formula, symmetry, system, theory, remark, substitution energy [eV]
IrNb2Si2, "C2/m, no. 12", "point defect Bi_Si (next to 1 Ir, 7 Nb and 1 Si), 1 out of 12", SCAN+rVV10, doubtful: it includes the strain energy of another functional's geometry, 3.14
AuPtScMg, "F-43m, no. 216", "point defect Cd_Au, 1 out of 16", r²SCAN, -, 0.92
CoIrTiSc, "F-43m, no. 216", "point defect Nb_Ti, 1 out of 8", PBEsol, -, 0.95
molybdenum diphosphide (MoP2), "Cmc21, no. 36", "point defect N_P (5-fold site), 1 out of 24", PET-MAD-S 1.6 (machine-learned potential), -, 1.74